Computed values

CaLaAg3 (Cmcm); r²SCAN; imaginary part of the dielectric constant due to interband transitions at 0.5 eV 89; imaginary part of the dielectric constant due to interband transitions at 0.75 eV 63; imaginary part of the dielectric constant due to interband transitions at 1 eV 39; imaginary part of the dielectric constant due to interband transitions at 1.25 eV 21; imaginary part of the dielectric constant due to interband transitions at 1.5 eV 14; imaginary part of the dielectric constant due to interband transitions at 2 eV 8.3
monoclinic PdGa₅ (No. 11); r²SCAN; imaginary part of the dielectric constant due to interband transitions at 3 eV 18; imaginary part of the dielectric constant due to interband transitions at 5 eV 5.9